DFT results

Na3Sn2Cl7 in P1 / r2SCAN+rVV10 / theoretical density 2.77 g/cm^3 / E_compound − E_competing phases 48 meV atom⁻¹ / cohesive energy (E_coh) 3.26 eV/atom